DFT results

compound  symmetry  method  result
PbScLa  I4/mmm, tetragonal  PBEsol  density 7.414 g/cm³; mean distance to the nearest neighbour 3.173 Å; lattice constant a 4.570 Å; lattice constant c 16.78 Å; mean distance from the Pb site to its 9 nearest neighbours 3.234 Å
ordered Ga0.5In1.5O3  R-3, rhombohedral  PBE  density 6.553 g/cm³; mean distance to the nearest neighbour 2.075 Å; lattice constant a 5.435 Å; lattice constant c 15.16 Å; mean distance from the In site to its 6 nearest neighbours 2.229 Å